[PBEsol on HSE06 geometries] cubic indium sesquioxide, Zn–H defect pair (Zn_In–Hᵢ), charge +1, spin 1/2, on the In site with 6 O at a mean 2.19 Å, about C1 symmetry, nucleus: In with 6 O at 2.13 to 2.29 Å, 4.79 Å from the atom with the most spin (remark: the sign means little, as η is near 1): e²Qq/h of ¹¹⁵In = -94.1 MHz
[r2SCAN on HSE06 geometries] InGaZnO4 [P2/m], Mn on Ga's site, Ga and Zn ordered in rows, charge +2, spin 1, about Cs symmetry, nucleus: In with 6 O at 2.15 to 2.34 Å, 3.61 Å from the atom with the most spin: e²Qq/h of ¹¹⁵In = 222 MHz, Voronoi spin population of the atom = 0.003 electrons